{"compound": "Rh interstitial in a-Si4O5N2", "system": "charge state -1, averaged over the lowest-energy site in each cell", "method": "r²SCAN", "remark": "this method missed its lab check; a learned potential made the glass", "shortest interatomic distance from Rh [angstrom]": 2.03}